First-principles data

Compound	System	Method	Remark	Result
amorphous Al2O3 with 7.2 OH/nm²	MoCl5 adsorbed on a full inhibitor layer of iodoethane (bound by EtI + H* → C2H5* + HI; 4.5 per nm²), 1.11 nm² cell	transition-state theory on rev-vdW-DF2//r2SCAN+rVV10	not checked against measurements; one patch of a glass that a learned potential made; the slab has a lower form; with estimated vibrations	Arrhenius activation energy of molecular desorption (400 °C) 1.00 eV; log10 of the rate constant of molecular desorption in s⁻¹ (250 °C) 9.8; log10 of the rate constant of molecular desorption in s⁻¹ (400 °C) 12.0
clean (100) surface of TiN	(2,4-dimethylpentadienyl)(ethylcyclopentadienyl)ruthenium adsorbed on a full inhibitor layer of aniline (bound by aniline → C6H6N* + ½ H2; 4.5 per nm²), less one molecule per cell,, 1.78 nm² cell	transition-state theory on r2SCAN+rVV10	not checked against measurements; its electronic state is in doubt; with estimated vibrations	Arrhenius activation energy of molecular desorption (250 °C) 0.65 eV; log10 of the prefactor of molecular desorption in s⁻¹ (250 °C) 18.9; log10 of the rate constant of molecular desorption in s⁻¹ (150 °C) 11.2; log10 of the rate constant of molecular desorption in s⁻¹ (250 °C) 12.7
amorphous SiO2 with 4.1 OH/nm²	methoxo(methyl)bis(methylcyclopentadienyl)hafnium adsorbed on a full inhibitor layer of bis(dimethylamino)dimethylsilane (bound by SiMe2(NMe2)2 + H* → SiC4H12N* + C2H7N; 2.1 per nm²), 1.45 nm² cell	transition-state theory on rev-vdW-DF2//r2SCAN+rVV10	not checked against measurements; one patch of a glass that a learned potential made; the slab has a lower form; with estimated vibrations	Arrhenius activation energy of molecular desorption (250 °C) 0.76 eV; log10 of the rate constant of molecular desorption in s⁻¹ (150 °C) 9.6; log10 of the rate constant of molecular desorption in s⁻¹ (250 °C) 11.4; log10 of the rate constant of molecular desorption in s⁻¹ (350 °C) 12.6
bare Mo(110)	MoOCl4 adsorbed on a full inhibitor layer of aniline (bound by aniline → C6H6N* + ½ H2; 2.6 per nm²), 1.54 nm² cell	transition-state theory on optB88-vdW//r2SCAN+rVV10	not checked against measurements; each molecule is taken to wait as the bound ion; the adsorbed precursor is ionized, so this holds only at about one per cell; with estimated vibrations	Arrhenius activation energy of molecular desorption (400 °C) 2.33 eV; log10 of the rate constant of molecular desorption in s⁻¹ (250 °C) -5.9; log10 of the rate constant of molecular desorption in s⁻¹ (400 °C) -0.8; log10 of the rate constant of molecular desorption in s⁻¹ (550 °C) 2.3
amorphous HfO2 with 6.7 OH/nm²	H2O adsorbed on a full inhibitor layer of trimethoxy(propyl)silane (bound by Si(nPr)(OMe)3 + H* → SiC5H13O2* + CH4O; 2.5 per nm²), 1.19 nm² cell	transition-state theory on optB88-vdW//r2SCAN+rVV10	r2SCAN+rVV10 missed its lab check on layers' densities and losses; one patch of a glass that a learned potential made	Arrhenius activation energy of molecular desorption (250 °C) 0.51 eV; log10 of the rate constant of molecular desorption in s⁻¹ (150 °C) 9.9; log10 of the rate constant of molecular desorption in s⁻¹ (250 °C) 11.1; log10 of the rate constant of molecular desorption in s⁻¹ (350 °C) 11.9; log10 of the rate constant of molecular desorption in s⁻¹ (450 °C) 12.4
OH- and NH-terminated β-Si3N4(0001) (6.0 OH/nm², 6.0 NH/nm²)	bis(cyclopentadienyl)dimethylhafnium adsorbed, 1.50 nm² cell	transition-state theory on optB88-vdW//r2SCAN+rVV10	not checked against measurements; the slab has a lower form	Arrhenius activation energy of molecular desorption (250 °C) 0.68 eV; log10 of the rate constant of molecular desorption in s⁻¹ (150 °C) 9.5; log10 of the rate constant of molecular desorption in s⁻¹ (250 °C) 11.1; log10 of the rate constant of molecular desorption in s⁻¹ (350 °C) 12.1; log10 of the rate constant of molecular desorption in s⁻¹ (450 °C) 12.9
bare W(110)	bis(ethylcyclopentadienyl)ruthenium adsorbed on a full inhibitor layer of acetylacetone (enol) (bound by Hacac → C5H7O2* + ½ H2; 2.7 per nm²), less one molecule per cell,, 1.48 nm² cell	transition-state theory on rev-vdW-DF2//r2SCAN+rVV10	not checked against measurements; with estimated vibrations	Arrhenius activation energy of molecular desorption (250 °C) 1.47 eV; log10 of the rate constant of molecular desorption in s⁻¹ (150 °C) 1.1; log10 of the rate constant of molecular desorption in s⁻¹ (250 °C) 4.5; log10 of the rate constant of molecular desorption in s⁻¹ (350 °C) 6.8
bare Ru(0001)	AlCl3 adsorbed on a full inhibitor layer of (dimethylamino)trimethylsilane (bound by SiMe3(NMe2) → SiC5H14N* + ½ H2; 1.9 per nm²), less one molecule per cell,, 1.57 nm² cell	transition-state theory on optB88-vdW//r2SCAN+rVV10	not checked against measurements; with estimated vibrations	Arrhenius activation energy of molecular desorption (250 °C) 2.56 eV; log10 of the rate constant of molecular desorption in s⁻¹ (150 °C) -13.5; log10 of the rate constant of molecular desorption in s⁻¹ (250 °C) -7.6; log10 of the rate constant of molecular desorption in s⁻¹ (350 °C) -3.7